Computed values

chalcopyrite SnCdSb₂, (110) surface plane, 18.4 Å thick layer; HISS+SOC; electron affinity: 4.30 eV
VN [I4₁md, #109], (110) surface plane, 4.7 Å thick layer; MVS; E_vac − E_VBM: 3.23 eV
Zr₄Hf₃CN₆ [P1, #1], neutral Hf monovacancy (V_{Hf}) (site 1 of 3), 28-atom simulation cell; PBEsol; N(E) within ~0.4 eV of EF: 0.249 states/eV per atom
Mg3Si2, (100) film, about 8 Å thick; PBEsol; unit-cell edge length a: 5.239 Å; unit cell dimension b: 13.57 Å; avg. NN distance rNN: 2.597 Å; thickness between the outermost atoms: 7.208 Å
Y₈C₃NSe₄ [R3̄m, #166]; PBEsol; N(E) within ~0.4 eV of EF: 0.163 states/eV per atom; G_VRH: 74.82 GPa; polycrystalline Young's modulus (Hill): 182.6 GPa; C11: 204.5 GPa; C12: 59.18 GPa; C13: 62.94 GPa
Sr4Ag [Fdd2], (010) surface, 3.8 Å film; HSE06; N(E) within ~0.2 eV of EF: 1.207 states/eV per atom
RhIr₄Y₂B₄ [Fmmm, #69]; r2SCAN; unit-cell edge length a: 5.484 Å; unit cell dimension b: 9.685 Å; cell parameter along the c axis: 11.35 Å
IrLaCa₂ [Pnma, #62], (110) surface plane, 8.9 Å thick layer; PBEsol; work function: 2.79 eV
CuY₃GeS₇ [P6₃, #173], Se dopant on a S site (Se_{S}) (site 2 of 3), 1/28 substitution; PBEsol; substitution energy: 0.45 eV
RbKAg2Te2 [P-3m1], (11-20) surface, 11.8 Å film; SG4; electron affinity: 2.95 eV
Zn₂Hg₂CdSe₅ [I4̄m2, #119]; PBEsol; formation energy: -0.45 eV/atom
LaFBrI [R3m, #160], Te dopant on an I site (Te_{I}), 1/7 substitution; r2SCAN+D3(BJ); substitution energy: 2.64 eV
LaMg₄Sr [F4̄3m, #216], neutral interstitial Mg (Mgᵢ), pure-element reservoirs, 24-atom supercell; HSE06 (remark: doubtful: it includes the strain energy of another functional's geometry); E_form: 1.98 eV
Mo₂CSi [P6̄m2, #187], neutral H at an interstitial site (Hᵢ), 36-atom simulation cell; r2SCAN; N(E) within ~0.4 eV of EF: 0.409 states/eV per atom
B₃P₂As [P3m1, #156]; HSE06; calculated largest energy gap near the Fermi level: 1.794 eV; calculated electronic gap between occupied and empty levels: 1.794 eV
V₈Ta₃Hf [P3m1, #156], neutral antisite Ta on the vanadium sublattice (Ta_{V}) (site 3 of 4), pure-element reservoirs, 36-atom supercell; PBEsol; E_form: 0.38 eV